Computed values

| Formula | System | Method | Remark | Adsorption energy (negative if bound) [eV] |
|---|---|---|---|---|
| GaMe3 adsorbed on α-cristobalite SiO2(101) with 4.9 Si-CH3 per nm² | coverage 0.61 per nm², intact | r2SCAN+rVV10 | not checked against measurements | -0.40 |